Computed values

* VW₂GeSi₅ (010) (Fmm2, no. 42), 20.4 Å thin film: HSE06 (remark: doubtful: it includes the strain energy of another functional's geometry) surface energy 2.67 J/m2
* CaAuCuGe₂ (100) (I4̄m2, no. 119), 6.3 Å thin film: HSE06 (remark: doubtful: it includes the strain energy of another functional's geometry) surface energy 0.97 J/m2
* InAlSbAs (112̄0) (P3m1, no. 156), 4.3 Å thin film: PET-MAD-S 1.6+D3(BJ) (machine-learned potential) surface energy 0.59 J/m2
* IrAlO₄ (100) (Cmmm, no. 65), 9.3 Å thin film: r2SCAN-L (remark: doubtful: it includes the strain energy of another functional's geometry) surface energy 2.46 J/m2
* ZrPt₄Pd (010) (Cmcm, no. 63), 5.9 Å thin film: PBEsol surface energy 2.47 J/m2
* IrB (100) (P4/nmm, no. 129), 8.5 Å thin film: r2SCAN surface energy 2.42 J/m2
* ScCuOS (100) (P4/nmm, no. 129), 3.6 Å thin film: MACE-MPA-0 (machine-learned potential) surface energy 0.57 J/m2
* Au₃Sb₂ (112̄0) (R3̄m, no. 166), 7.9 Å thin film: rev-vdW-DF2 (remark: doubtful: it includes the strain energy of another functional's geometry) surface energy 0.82 J/m2
* SrV₂O₆ (010) (C2/m, no. 12), 5.4 Å thin film: MS0 (remark: doubtful: it includes the strain energy of another functional's geometry) surface energy 0.59 J/m2
* SrRuPF (101) (P4/nmm, no. 129), 14.5 Å thin film: PBEsol surface energy 1.21 J/m2
* Hf₂Pt₂GaBi (110) (I4̄2d, no. 122), 8.9 Å thin film: r2SCAN surface energy 1.71 J/m2
* ScV₂Ga₄ (101) (I4/mmm, no. 139), 16.0 Å thin film: HSE06 (remark: doubtful: it includes the strain energy of another functional's geometry) surface energy 1.71 J/m2
* Co₄PtNi₈ (110) (C2/m, no. 12), 9.6 Å thin film: r2SCAN surface energy 2.50 J/m2
* Ti₂WCo₃Ge₃ (010) (Amm2, no. 38), 5.2 Å thin film: HSEsol (remark: doubtful: it includes the strain energy of another functional's geometry) surface energy 2.29 J/m2
* RbSrCl₂Br (100) (P4/mbm, no. 127), 7.6 Å thin film: sX-LDA (remark: doubtful: it includes the strain energy of another functional's geometry) surface energy 0.26 J/m2
* ScTiNi2 (P4/mmm), (110) surface, 8.5 Å film: MACE-MPA-0 (machine-learned potential) surface energy 1.27 J/m2
* Y₂ScAu (010) (Imm2, no. 44), 10.2 Å thin film: r2SCAN surface energy 1.03 J/m2
* ZrCu₂Zn (110) (Fm3̄m, no. 225), 6.5 Å thin film: HSE06 (remark: doubtful: it includes the strain energy of another functional's geometry) surface energy 1.80 J/m2
* SrRuIrGa₂ (100) (I4̄m2, no. 119), 10.6 Å thin film: HSE03 (remark: doubtful: it includes the strain energy of another functional's geometry) surface energy 1.52 J/m2
* Mg₃Sc₃CuGe₂ (101̄0) (P6̄2m, no. 189), 12.1 Å thin film: PBEsol surface energy 1.36 J/m2
* CsIF₆ (112̄0) (R3̄, no. 148), 16.2 Å thin film: HISS (remark: doubtful: it includes the strain energy of another functional's geometry) surface energy -0.27 J/m2
* AuSn (Pnma), (100) surface, 17.3 Å film: PBEsol (remark: doubtful) surface energy 0.83 J/m2
* PbCd₃S₄ (010) (Cm, no. 8), 4.2 Å thin film: r2SCAN (remark: doubtful: this method may have relaxed the cell to another structure than the given one) surface energy 0.31 J/m2
* CaMgGa₂Al (100) (I4̄m2, no. 119), 8.5 Å thin film: r2SCAN surface energy 1.02 J/m2